Computed values

DFT (PBEsol) predicts that cubic lithium cesium chromate (F-43m) (+3% biaxial strain in the (111) plane) has an E_strained − E_unstrained of 6.818 meV atom⁻¹ and a mean in-plane stress σ_∥ (positive = tensile) of 1.825 GPa.
rigid-ion Morse (force field) gives monoclinic Ge1 O8 Si3 (C2) (-2.4% biaxial strain in the (001) plane) an E_strained − E_unstrained of 2.537 meV atom⁻¹ and a mean in-plane stress σ_∥ (positive = tensile) of -1.285 GPa.
PBE+D3(BJ) predicts that trigonal S3 Sn1 Te1 Ti1 (P3m1) (+1% biaxial strain in the (0001) plane) has an E_strained − E_unstrained of 1.595 meV atom⁻¹ and a mean in-plane stress σ_∥ (positive = tensile) of 1.300 GPa.
rigid-ion Morse (force field) predicts that trigonal Mg1 O3 Zn2 (P3m1) (-2% uniaxial strain along [1-100]) has an E_strained − E_unstrained of 1.397 meV atom⁻¹ and a uniaxial stress σ (positive in tension) of -1.859 GPa.
DFT (PBEsol) gives cubic BaTiO3 (Pm-3m) (-3.6% uniaxial strain along [111]) an E_strained − E_unstrained of 16.30 meV atom⁻¹ and a uniaxial stress σ (positive in tension) of -11.78 GPa.
DFT (PBEsol) predicts that monoclinic Ge1 O8 Si1 Sn2 (C2) (-0.5% biaxial strain in the (001) plane) has an E_strained − E_unstrained of 0.181 meV atom⁻¹ and a mean in-plane stress σ_∥ (positive = tensile) of -0.045 GPa.
PET-OMat-S (machine-learned potential) gives trigonal N7 V3 W4 (P3m1) (+1.6% uniaxial strain along [0001], other dimensions held) an E_strained − E_unstrained of 5.470 meV atom⁻¹ and a uniaxial stress σ (positive in tension) of 11.04 GPa.
DFT (PBEsol) gives orthorhombic As1 Ca1 Cd1 I1 (Pmm2) (+2% uniaxial strain along [001]) an E_strained − E_unstrained of 0.457 meV atom⁻¹ and a uniaxial stress σ (positive in tension) of 0.227 GPa.
PET-OMAD-S (machine-learned potential) gives tetragonal O6 Sn1 Sr2 Ti1 (I4/m) (+2% uniaxial strain along [001]) an E_strained − E_unstrained of 3.517 meV atom⁻¹ and a uniaxial stress σ (positive in tension) of 4.432 GPa.
DFT (PBE) gives GaAlNP (P3m1) (-3% biaxial strain in the (0001) plane, other dimensions held) an E_strained − E_unstrained of 23.31 meV atom⁻¹ and a mean in-plane stress σ_∥ (positive = tensile) of -8.374 GPa.
MACE-MPA-0 (machine-learned potential) gives beta-NiZn (Pm-3m) (-1.2% uniaxial strain along [001]) an E_strained − E_unstrained of 0.107 meV atom⁻¹ and a uniaxial stress σ (positive in tension) of -0.266 GPa.
PET-OMat-S (machine-learned potential) predicts that Fe4PtNi3 (C2/m) (-1% biaxial strain in the (001) plane) has an E_strained − E_unstrained of 2.990 meV atom⁻¹ and a mean in-plane stress σ_∥ (positive = tensile) of -4.106 GPa.
PET-MAD-S 1.6 (machine-learned potential) gives monoclinic F8 Pd1 Pt1 (C2) (-0.5% uniaxial strain along [100]) an E_strained − E_unstrained of 0.045 meV atom⁻¹ and a uniaxial stress σ (positive in tension) of -0.222 GPa.
PET-OMat-S (machine-learned potential) gives β-trisilicon tetranitride (+2.25% biaxial strain in the (0001) plane, other dimensions held) an E_strained − E_unstrained of 18.22 meV atom⁻¹ and a mean in-plane stress σ_∥ (positive = tensile) of 11.74 GPa.
DFT (PBEsol) predicts that GeSiO4 (P-421m) (+1.5% uniaxial strain along [001], other dimensions held) has an E_strained − E_unstrained of 3.380 meV atom⁻¹ and a uniaxial stress σ (positive in tension) of 8.838 GPa.
GFN1-xTB (tight binding) gives monoclinic Al2 B1 Ga1 P4 (Pm) (+1% biaxial strain in the (001) plane) an E_strained − E_unstrained of 1.437 meV atom⁻¹ and a mean in-plane stress σ_∥ (positive = tensile) of 1.196 GPa.
SevenNet-l3i5 (machine-learned potential) gives monoclinic Ge1 Si1 Sn1 (Cm) (-0.8% biaxial strain in the (100) plane) an E_strained − E_unstrained of 0.976 meV atom⁻¹ and a mean in-plane stress σ_∥ (positive = tensile) of -0.771 GPa.
rigid-ion Morse (force field) predicts that tetragonal Ba2 O6 Sn1 Ti1 (P4/mmm) (-2% biaxial strain in the (110) plane) has an E_strained − E_unstrained of 8.894 meV atom⁻¹ and a mean in-plane stress σ_∥ (positive = tensile) of -5.494 GPa.
DFT (r2SCAN) predicts that 2H-copper(I) gallium oxide (-1% biaxial strain in the (0001) plane) has an E_strained − E_unstrained of 2.158 meV atom⁻¹ and a mean in-plane stress σ_∥ (positive = tensile) of -3.230 GPa.
PET-OMAD-S (machine-learned potential) gives monoclinic Al2 Ga1 In1 Sb4 (Pm) (-1.5% uniaxial strain along [001], other dimensions held) an E_strained − E_unstrained of 1.940 meV atom⁻¹ and a uniaxial stress σ (positive in tension) of -1.385 GPa.
PET-MAD-S 1.6 (machine-learned potential) predicts that monoclinic Mg4 S3 Te1 (Pm) (+2.25% uniaxial strain along [010]) has an E_strained − E_unstrained of 1.963 meV atom⁻¹ and a uniaxial stress σ (positive in tension) of 1.093 GPa.
GFN1-xTB (tight binding) gives hcp copper (P6₃/mmc) (+3% uniaxial strain along [11-20]) an E_strained − E_unstrained of 1.782 meV atom⁻¹ and a uniaxial stress σ (positive in tension) of 1.363 GPa.
PET-OMAD-S (machine-learned potential) gives CdSnSiGeO7 (P1) (-1.2% uniaxial strain along [010]) an E_strained − E_unstrained of 0.654 meV atom⁻¹ and a uniaxial stress σ (positive in tension) of -1.397 GPa.
DFT (PBEsol) gives orthorhombic La₂TiO₅ (+0.8% uniaxial strain along [100]) an E_strained − E_unstrained of 0.342 meV atom⁻¹ and a uniaxial stress σ (positive in tension) of 0.960 GPa.